Relaxed structures from a DFT study of interstitial Cl at the Lomer edge dislocation in Ge (Fd-3m)

They can include metastable forms and reference structures, such as a clean host or a free molecule. Learned potentials proposed many of the starting structures, and made any amorphous part.

The defect in the dipole's cell (ClGe560, charge +1), relaxed in r2SCAN:
561
Lattice="19.962 -20.1924 -2.0262 19.9653 20.1924 1.9898 0 0 16.0607" pbc="T T T"
Ge 20.056 -18.034 -0.016
Ge 18.175 -16.552 -0.017
Ge 22.159 -16.59 -0.02
Ge 20.487 -12.274 -0.019
Ge 24.5 -12.271 -0.024
Ge 16.582 -12.221 -0.016
Ge 12.659 -12.093 -0.012
Ge 10.648 -10.766 -0.01
Ge 14.661 -10.77 -0.014
Ge 18.555 -10.8 -0.017
Ge 22.497 -10.823 -0.022
Ge 26.57 -10.849 -0.024
Ge 8.656 -6.776 -0.008
Ge 12.646 -6.776 -0.011
Ge 16.517 -6.613 -0.013
Ge 20.388 -6.494 -0.02
Ge 24.422 -6.458 -0.023
Ge 32.749 -6.376 0
Ge 28.578 -6.315 -0.04
Ge 10.65 -5.476 -0.01
Ge 6.795 -5.267 -0.008
Ge 14.507 -5.267 -0.012
Ge 18.349 -5.058 -0.017
Ge 22.326 -5.03 -0.02
Ge 26.398 -4.961 -0.002
Ge 34.887 -4.976 -0.021
Ge 30.71 -4.871 0.049
Ge 9.401 -1.313 -0.009
Ge 11.889 -1.313 -0.01
Ge 5.649 -0.821 -0.003
Ge 15.635 -0.82 -0.015
Ge 1.626 -0.744 0
Ge 19.647 -0.739 -0.014
Ge 23.655 -0.669 -0.003
Ge 37.524 -0.69 -0.029
Ge 33.425 -0.566 -0.017
Ge 27.598 -0.376 0.111
Ge 19.695 -19.443 1.99
Ge 22.337 -15.156 1.987
Ge 18.356 -15.135 1.991
Ge 20.394 -13.7 1.988
Ge 24.426 -13.737 1.985
Ge 16.512 -13.594 1.991
Ge 10.65 -9.431 1.998
Ge 14.662 -9.431 1.994
Ge 18.555 -9.406 1.991
Ge 22.495 -9.371 1.986
Ge 26.572 -9.34 1.98
Ge 30.618 -9.336 1.98
Ge 8.639 -8.105 2
Ge 12.66 -8.106 1.996
Ge 16.585 -7.984 1.994
Ge 20.483 -7.923 1.989
Ge 24.496 -7.921 1.987
Ge 28.59 -7.822 1.982
Ge 10.647 -4.175 1.998
Ge 6.878 -3.907 2
Ge 14.417 -3.908 1.996
Ge 18.159 -3.642 1.991
Ge 22.131 -3.599 1.989
Ge 26.233 -3.485 1.99
Ge 34.986 -3.502 1.979
Ge 30.628 -3.21 1.967
Ge 8.876 -2.599 1.998
Ge 12.417 -2.601 1.998
Ge 5.204 -2.218 2.003
Ge 16.088 -2.217 1.992
Ge 20.028 -2.149 1.99
Ge 24.035 -2.1 1.99
Ge 37.175 -2.111 1.975
Ge 28.185 -1.952 1.973
Ge 33.013 -1.979 1.982
Ge 8.278 1.972 2.002
Ge 13.007 1.973 1.996
Ge 4.113 2.114 2.006
Ge 17.168 2.119 1.993
Ge 21.18 2.172 1.995
Ge 36.069 2.219 1.976
Ge 25.085 2.298 2.041
Ge 28.825 2.611 1.983
Ge 32.37 2.571 1.965
Ge 10.641 3.242 1.999
Ge 6.307 3.498 2.002
Ge 14.974 3.5 1.996
Ge 19.079 3.611 1.993
Ge 23.028 3.692 2.008
Ge 26.823 3.92 1.988
Ge 34.372 3.886 1.971
Ge 30.611 4.168 1.977
Ge 8.623 7.828 2
Ge 12.676 7.825 1.998
Ge 16.761 7.918 1.996
Ge 20.765 7.932 1.992
Ge 24.669 7.987 1.987
Ge 28.601 8.103 1.982
Ge 10.651 9.332 2
Ge 14.694 9.335 2
Ge 18.758 9.375 1.994
Ge 22.698 9.404 1.987
Ge 26.598 9.426 1.984
Ge 24.753 13.58 1.985
Ge 16.878 13.719 2.002
Ge 20.889 13.695 1.992
Ge 22.922 15.134 1.987
Ge 18.957 15.156 1.992
Ge 20.054 -18.035 3.997
Ge 18.175 -16.551 3.997
Ge 22.158 -16.59 3.994
Ge 20.487 -12.274 3.996
Ge 24.501 -12.268 3.991
Ge 16.581 -12.223 4.001
Ge 12.66 -12.094 4.004
Ge 10.651 -10.765 4.005
Ge 14.662 -10.77 4.002
Ge 18.554 -10.801 3.999
Ge 22.496 -10.823 3.994
Ge 26.57 -10.843 3.99
Ge 8.652 -6.775 4.007
Ge 12.643 -6.776 4.004
Ge 16.515 -6.613 4.002
Ge 20.385 -6.496 3.996
Ge 24.417 -6.451 3.992
Ge 28.556 -6.298 3.986
Ge 32.67 -6.303 3.984
Ge 10.647 -5.476 4.005
Ge 6.79 -5.266 4.008
Ge 14.505 -5.268 4.003
Ge 18.348 -5.059 3.998
Ge 22.323 -5.034 3.996
Ge 26.389 -4.955 3.993
Ge 34.833 -4.961 3.986
Ge 30.606 -4.764 3.978
Ge 9.401 -1.312 4.006
Ge 11.891 -1.313 4.005
Ge 5.644 -0.821 4.011
Ge 15.644 -0.821 4
Ge 1.616 -0.746 4.014
Ge 19.67 -0.742 3.998
Ge 23.705 -0.683 3.999
Ge 37.506 -0.692 3.982
Ge 33.399 -0.554 3.987
Ge 27.809 -0.54 3.993
Ge 7.87 0.556 4.009
Ge 13.418 0.557 4.002
Ge 3.769 0.696 4.013
Ge 17.515 0.699 3.998
Ge 21.55 0.757 3.996
Ge 25.572 0.842 3.997
Ge 35.628 0.821 3.983
Ge 29.355 1.314 3.986
Ge 31.849 1.301 3.985
Ge 10.644 4.777 4.007
Ge 6.438 4.96 4.009
Ge 14.851 4.961 4.004
Ge 18.913 5.042 4.001
Ge 22.876 5.093 4.011
Ge 26.747 5.278 3.994
Ge 34.466 5.251 3.98
Ge 30.614 5.469 3.986
Ge 8.594 6.311 4.008
Ge 12.694 6.309 4.006
Ge 16.824 6.455 4.004
Ge 20.843 6.515 4.005
Ge 24.733 6.619 3.994
Ge 28.618 6.773 3.99
Ge 32.609 6.768 3.985
Ge 14.715 10.825 4.017
Ge 18.771 10.822 4.003
Ge 22.707 10.796 3.995
Ge 26.602 10.765 3.992
Ge 24.679 12.212 3.993
Ge 12.709 12.328 4.033
Ge 16.775 12.264 4.009
Ge 20.78 12.272 3.999
Ge 19.125 16.591 4
Ge 23.099 16.551 3.995
Ge 21.225 18.039 3.996
Ge 19.694 -19.443 6.004
Ge 22.337 -15.155 6.001
Ge 18.356 -15.135 6.006
Ge 20.394 -13.7 6.003
Ge 24.427 -13.735 5.998
Ge 16.512 -13.593 6.011
Ge 10.649 -9.431 6.013
Ge 14.661 -9.43 6.009
Ge 18.553 -9.406 6.007
Ge 22.494 -9.37 6.001
Ge 26.568 -9.337 5.997
Ge 30.61 -9.328 5.994
Ge 8.637 -8.105 6.015
Ge 12.659 -8.105 6.011
Ge 16.584 -7.984 6.009
Ge 20.48 -7.924 6.004
Ge 24.494 -7.919 5.999
Ge 28.582 -7.819 5.996
Ge 10.646 -4.175 6.013
Ge 6.876 -3.906 6.015
Ge 14.418 -3.907 6.011
Ge 18.163 -3.641 6.005
Ge 22.142 -3.598 6.001
Ge 26.257 -3.488 5.998
Ge 34.964 -3.495 5.991
Ge 30.613 -3.229 5.994
Ge 8.875 -2.599 6.013
Ge 12.417 -2.601 6.013
Ge 5.2 -2.219 6.018
Ge 16.091 -2.218 6.007
Ge 20.036 -2.152 6.005
Ge 24.055 -2.106 6.002
Ge 37.161 -2.112 5.987
Ge 28.226 -1.964 5.999
Ge 32.99 -1.973 5.991
Ge 8.277 1.972 6.016
Ge 13.01 1.972 6.01
Ge 4.111 2.114 6.02
Ge 17.175 2.117 6.005
Ge 21.194 2.165 6.002
Ge 25.14 2.239 6
Ge 36.067 2.22 5.989
Ge 28.83 2.602 5.995
Ge 32.378 2.589 5.994
Ge 10.642 3.241 6.013
Ge 6.307 3.498 6.016
Ge 14.978 3.498 6.01
Ge 19.09 3.605 6.005
Ge 23.064 3.658 6.002
Ge 26.83 3.911 5.997
Ge 34.38 3.896 5.993
Ge 30.609 4.169 5.995
Ge 8.621 7.831 6.015
Ge 12.672 7.829 6.013
Ge 16.76 7.917 6.014
Ge 20.759 7.94 6.005
Ge 24.672 7.989 6
Ge 28.606 8.103 5.997
Ge 10.646 9.338 6.015
Ge 14.694 9.333 6.021
Ge 18.754 9.378 6.01
Ge 22.699 9.404 6.002
Ge 26.601 9.426 5.999
Ge 24.746 13.583 5.999
Ge 16.844 13.738 6.01
Ge 20.873 13.701 6.005
Ge 22.91 15.135 6.002
Ge 18.933 15.158 6.006
Ge 20.056 -18.034 8.01
Ge 18.175 -16.551 8.012
Ge 22.159 -16.589 8.008
Ge 20.487 -12.274 8.012
Ge 24.501 -12.269 8.007
Ge 16.581 -12.221 8.018
Ge 12.658 -12.093 8.018
Ge 10.648 -10.767 8.02
Ge 14.661 -10.77 8.017
Ge 18.554 -10.8 8.016
Ge 22.496 -10.822 8.008
Ge 26.57 -10.844 8.004
Ge 8.652 -6.775 8.022
Ge 12.643 -6.775 8.019
Ge 16.515 -6.613 8.016
Ge 20.385 -6.495 8.01
Ge 24.417 -6.452 8.006
Ge 28.556 -6.298 8.006
Ge 32.67 -6.303 8.003
Ge 10.647 -5.476 8.021
Ge 6.79 -5.266 8.022
Ge 14.505 -5.268 8.018
Ge 18.348 -5.059 8.013
Ge 22.323 -5.034 8.008
Ge 26.389 -4.955 8.004
Ge 34.833 -4.961 7.996
Ge 30.606 -4.764 8.011
Ge 9.4 -1.312 8.021
Ge 11.89 -1.313 8.02
Ge 5.644 -0.822 8.026
Ge 15.644 -0.821 8.014
Ge 1.616 -0.746 8.027
Ge 19.67 -0.742 8.011
Ge 23.705 -0.683 8.006
Ge 37.505 -0.692 7.992
Ge 33.398 -0.554 7.995
Ge 27.809 -0.539 8.005
Ge 7.869 0.556 8.024
Ge 13.418 0.557 8.017
Ge 3.769 0.696 8.027
Ge 17.515 0.699 8.012
Ge 21.55 0.757 8.009
Ge 25.572 0.842 8.003
Ge 35.628 0.821 7.996
Ge 29.354 1.314 8.006
Ge 31.849 1.301 8.004
Ge 10.643 4.777 8.02
Ge 6.437 4.96 8.024
Ge 14.85 4.96 8.016
Ge 18.915 5.038 8.011
Ge 22.876 5.092 7.992
Ge 26.748 5.277 8.001
Ge 34.466 5.251 8.005
Ge 30.614 5.468 8.004
Ge 8.593 6.311 8.021
Ge 12.692 6.309 8.018
Ge 16.828 6.448 8.015
Ge 20.843 6.512 8.003
Ge 24.734 6.617 8.004
Ge 28.619 6.773 8.004
Ge 32.609 6.768 8.001
Ge 18.761 10.828 8.015
Ge 22.702 10.798 8.008
Ge 26.6 10.766 8.006
Ge 14.691 10.851 8.018
Ge 24.676 12.213 8.006
Ge 16.761 12.274 8.016
Ge 20.773 12.275 8.011
Ge 12.674 12.371 8.019
Ge 19.114 16.592 8.014
Ge 23.094 16.552 8.01
Ge 21.218 18.038 8.01
Ge 19.704 -19.441 10.017
Ge 22.336 -15.157 10.017
Ge 18.355 -15.135 10.021
Ge 20.393 -13.701 10.019
Ge 24.426 -13.737 10.013
Ge 16.511 -13.594 10.026
Ge 10.649 -9.431 10.028
Ge 14.661 -9.43 10.024
Ge 18.555 -9.404 10.023
Ge 22.495 -9.371 10.016
Ge 26.572 -9.34 10.014
Ge 30.618 -9.336 10.009
Ge 8.638 -8.106 10.029
Ge 12.659 -8.106 10.026
Ge 16.584 -7.984 10.023
Ge 20.483 -7.922 10.019
Ge 24.497 -7.921 10.011
Ge 28.589 -7.823 10.009
Ge 10.647 -4.176 10.028
Ge 6.878 -3.907 10.03
Ge 14.417 -3.907 10.025
Ge 18.158 -3.642 10.02
Ge 22.13 -3.599 10.015
Ge 26.231 -3.485 10.005
Ge 34.986 -3.502 10.002
Ge 30.629 -3.21 10.022
Ge 8.876 -2.599 10.028
Ge 12.417 -2.601 10.027
Ge 5.204 -2.218 10.033
Ge 16.087 -2.217 10.023
Ge 20.028 -2.149 10.019
Ge 24.034 -2.1 10.014
Ge 37.175 -2.111 9.999
Ge 28.184 -1.952 10.025
Ge 33.014 -1.979 9.999
Ge 8.277 1.972 10.03
Ge 13.007 1.972 10.024
Ge 4.112 2.114 10.034
Ge 17.168 2.118 10.018
Ge 21.18 2.17 10.011
Ge 36.068 2.219 10.002
Ge 25.084 2.298 9.958
Ge 28.825 2.61 10.009
Ge 32.37 2.571 10.024
Ge 10.641 3.241 10.027
Ge 6.307 3.498 10.031
Ge 14.974 3.498 10.023
Ge 19.081 3.608 10.019
Ge 23.027 3.692 9.996
Ge 26.823 3.919 10.007
Ge 34.372 3.886 10.015
Ge 30.611 4.167 10.013
Ge 8.621 7.83 10.029
Ge 12.672 7.828 10.025
Ge 16.761 7.916 10.017
Ge 20.765 7.93 10.013
Ge 24.669 7.986 10.011
Ge 28.601 8.102 10.011
Ge 10.647 9.338 10.025
Ge 14.694 9.333 10.014
Ge 18.757 9.373 10.017
Ge 22.698 9.403 10.013
Ge 26.598 9.426 10.012
Ge 24.745 13.582 10.014
Ge 16.844 13.738 10.022
Ge 20.873 13.7 10.019
Ge 22.91 15.134 10.017
Ge 18.933 15.158 10.02
Ge 30.709 -4.871 11.938
Ge 27.597 -0.376 11.889
Ge 20.054 -18.035 12.027
Ge 18.174 -16.552 12.028
Ge 22.158 -16.59 12.024
Ge 20.487 -12.274 12.027
Ge 24.5 -12.271 12.021
Ge 16.582 -12.22 12.031
Ge 12.658 -12.092 12.034
Ge 10.647 -10.767 12.036
Ge 14.661 -10.769 12.032
Ge 18.555 -10.8 12.03
Ge 22.497 -10.823 12.023
Ge 26.57 -10.849 12.018
Ge 8.656 -6.777 12.037
Ge 12.645 -6.776 12.033
Ge 16.516 -6.613 12.031
Ge 20.388 -6.494 12.027
Ge 24.422 -6.457 12.021
Ge 32.749 -6.376 11.986
Ge 28.578 -6.315 12.031
Ge 10.65 -5.476 12.036
Ge 6.795 -5.267 12.038
Ge 14.507 -5.267 12.033
Ge 18.348 -5.058 12.028
Ge 22.325 -5.03 12.024
Ge 26.398 -4.96 11.998
Ge 34.887 -4.977 12.001
Ge 9.401 -1.313 12.036
Ge 11.889 -1.314 12.035
Ge 5.649 -0.82 12.04
Ge 15.634 -0.821 12.029
Ge 1.625 -0.744 12.041
Ge 19.647 -0.74 12.024
Ge 23.655 -0.669 12.008
Ge 37.524 -0.69 12.003
Ge 33.424 -0.565 11.998
Ge 7.872 0.556 12.038
Ge 13.413 0.558 12.032
Ge 3.775 0.697 12.042
Ge 17.501 0.702 12.027
Ge 21.517 0.766 12.023
Ge 35.64 0.821 12.011
Ge 25.439 0.945 11.966
Ge 29.319 1.323 12.026
Ge 31.829 1.266 12.028
Ge 10.643 4.777 12.035
Ge 6.437 4.96 12.039
Ge 14.85 4.961 12.03
Ge 18.911 5.042 12.026
Ge 22.876 5.087 12.018
Ge 26.738 5.277 12.016
Ge 34.463 5.252 12.019
Ge 30.609 5.473 12.018
Ge 8.593 6.31 12.036
Ge 12.693 6.309 12.032
Ge 16.822 6.455 12.028
Ge 20.843 6.511 12.023
Ge 24.728 6.62 12.019
Ge 28.612 6.772 12.019
Ge 32.606 6.77 12.016
Ge 14.715 10.825 12.02
Ge 18.773 10.818 12.024
Ge 22.707 10.794 12.021
Ge 26.601 10.764 12.02
Ge 24.678 12.211 12.02
Ge 12.709 12.328 12.005
Ge 16.776 12.261 12.021
Ge 20.78 12.271 12.023
Ge 19.125 16.59 12.027
Ge 23.099 16.551 12.025
Ge 21.224 18.039 12.024
Ge 19.704 -19.441 14.037
Ge 22.336 -15.157 14.032
Ge 18.355 -15.135 14.036
Ge 20.394 -13.701 14.034
Ge 24.426 -13.738 14.029
Ge 16.511 -13.594 14.037
Ge 10.649 -9.431 14.043
Ge 14.662 -9.43 14.04
Ge 18.556 -9.404 14.037
Ge 22.496 -9.371 14.031
Ge 26.57 -9.347 14.027
Ge 30.625 -9.344 14.025
Ge 8.638 -8.105 14.045
Ge 12.659 -8.105 14.041
Ge 16.585 -7.983 14.039
Ge 20.484 -7.923 14.034
Ge 24.5 -7.923 14.03
Ge 28.594 -7.843 14.026
Ge 10.65 -4.176 14.043
Ge 6.886 -3.908 14.045
Ge 14.415 -3.907 14.041
Ge 18.147 -3.642 14.036
Ge 22.095 -3.597 14.032
Ge 26.112 -3.553 14.029
Ge 31.302 -3.639 14.024
Ge 35.177 -3.547 14.02
Ge 8.881 -2.6 14.043
Ge 12.418 -2.6 14.043
Ge 5.218 -2.218 14.049
Ge 16.081 -2.216 14.038
Ge 20.006 -2.143 14.035
Ge 23.974 -2.073 14.033
Ge 37.276 -2.111 14.017
Ge 33.293 -2.017 14.02
Cl 29.894 -1.764 14.036
Ge 27.496 -1.562 14.03
Ge 8.278 1.972 14.047
Ge 13.006 1.973 14.04
Ge 17.165 2.119 14.036
Ge 21.175 2.174 14.033
Ge 36.065 2.219 14.02
Ge 25.09 2.281 14.03
Ge 28.811 2.623 14.026
Ge 32.357 2.572 14.025
Ge 10.64 3.243 14.043
Ge 6.307 3.498 14.046
Ge 14.973 3.5 14.04
Ge 19.076 3.612 14.036
Ge 23.032 3.684 14.032
Ge 26.808 3.924 14.027
Ge 34.366 3.883 14.023
Ge 30.604 4.172 14.025
Ge 8.623 7.828 14.044
Ge 12.676 7.825 14.041
Ge 16.761 7.918 14.037
Ge 20.764 7.931 14.033
Ge 24.669 7.986 14.029
Ge 28.6 8.102 14.027
Ge 10.651 9.332 14.041
Ge 14.694 9.335 14.037
Ge 18.757 9.374 14.035
Ge 22.698 9.403 14.03
Ge 26.597 9.426 14.028
Ge 24.753 13.58 14.028
Ge 16.879 13.718 14.03
Ge 20.889 13.695 14.032
Ge 22.922 15.134 14.032
Ge 18.957 15.155 14.033
Ge 4.112 2.114 14.051
Ge 13.413 0.558 16.048
Ge 17.502 0.703 16.045
Ge 21.516 0.768 16.044
Ge 35.641 0.821 16.028
Ge 29.318 1.325 16.027
Ge 31.829 1.265 16.022
Ge 14.85 4.96 16.048
Ge 18.911 5.043 16.045
Ge 22.877 5.087 16.046
Ge 26.738 5.278 16.04
Ge 34.463 5.252 16.027
Ge 30.609 5.473 16.033
Ge 12.694 6.309 16.05
Ge 16.823 6.455 16.047
Ge 20.844 6.512 16.044
Ge 24.728 6.62 16.039
Ge 28.612 6.773 16.035
Ge 32.607 6.77 16.031
Ge 14.714 10.831 16.049
Ge 18.773 10.82 16.045
Ge 22.707 10.794 16.039
Ge 26.601 10.764 16.037
Ge 24.679 12.212 16.037
Ge 12.705 12.337 16.049
Ge 16.776 12.266 16.046
Ge 20.781 12.273 16.041
Ge 23.125 16.549 16.04
Ge 19.192 16.581 16.043
Ge 21.262 18.039 16.041
Ge 7.872 0.556 16.055
Ge 3.775 0.697 16.059
Ge 25.439 0.944 16.093
Ge 10.644 4.777 16.052
Ge 6.437 4.959 16.055
Ge 8.594 6.31 16.052
